DFT results

Within DFT (PBEsol), ordered Ta0.25Nb0.75 [Fm-3m] (biaxially strained by +1% in the (001) plane) is found to have a density of electronic states g(E) within roughly 0.2 eV on either side of the Fermi level of 1.462 states/eV per atom, a Fermi velocity averaged over the Fermi surface of 5.304 10⁵ m/s, a strain energy Es of 2.453 meV per atom and an average of the two in-plane principal stresses (tension taken as positive) of 2.516 GPa.

AsClInLi [P-6m2] was studied in r2SCAN meta-GGA, where its density of electronic states g(E) within roughly 0.2 eV on either side of the Fermi level equals 1.061 states/eV per atom and its Fermi velocity averaged over the Fermi surface equals 2.292 10⁵ m/s.

An isolated sheet of HfS2Se2Ti was studied in PBEsol+SOC, where its density of electronic states g(E) within roughly 0.2 eV on either side of the Fermi level equals 0.107 states/eV per atom.

Within optB88-vdW, N2NbTi [I4_1/amd] is found to have a density of electronic states g(E) within roughly 0.2 eV on either side of the Fermi level of 0.502 states/eV per atom and a total-energy difference E − E_P-6m2 of -68.09 meV per atom.

CHfNTi [P4/mmm] was studied in DFT (PBE), where its density of electronic states g(E) within roughly 0.2 eV on either side of the Fermi level equals 0.311 states/eV per atom, its Fermi velocity averaged over the Fermi surface equals 6.363 10⁵ m/s, its modulus of rigidity (Hill average) equals 197.8 GPa, its modulus of elasticity (Hill average) equals 472.3 GPa, its C11 equals 491.8 GPa and its C12 equals 134.8 GPa.

Within DFT (PBE), rock-salt HgS [Fm-3m] (at 8 GPa) is found to have a density of electronic states g(E) within roughly 0.2 eV on either side of the Fermi level of 0.411 states/eV per atom and a Fermi velocity averaged over the Fermi surface of 5.700 10⁵ m/s.

Within DFT (PBE), L11 CuNi is found to have a density of electronic states g(E) within roughly 0.2 eV on either side of the Fermi level of 0.845 states/eV per atom and a Fermi velocity averaged over the Fermi surface of 3.522 10⁵ m/s.

Within DFT-LDA, eta-Hf3N2 [R-3m] (biaxially strained by +2% in the (0001) plane) is found to have a density of electronic states g(E) within roughly 0.2 eV on either side of the Fermi level of 0.377 states/eV per atom, a strain energy Es of 14.12 meV per atom and an average of the two in-plane principal stresses (tension taken as positive) of 8.286 GPa.